First-principles data

Calculations on P replacing C (site 4 of 5) in aluminum hafnium zirconium carbide (Al4HfZrC5) [R3m, rhombohedral] (sublattice concentration 1/15) with r2SCAN yield a substitution energy E_sub of 0.22 eV.